Calculated properties

formula, system, functional, remark, net atomic charge on the attacked W (Bader) [e], Bader effective charge of the departing O atom [e], Bader charge of the molecule-derived N [e], Bader effective charge of the H atom that undergoes transfer [e]
amorphous WO3, "reaction W-O + NH3 → W-NH2 + H-O of one molecule with one W-O bond, at one 1.83 Å bond picked for a low product, with the attacked W bonded to 6 O, and the leaving O to 2 W at an angle of 112° to the bond, in the product", r²SCAN+rVV10, "a learned potential made the glass; other bonds change too; its cells are open ones, with large voids; the attacked bond doesn't fully break", 3.02, -1.25, -1.23, 0.69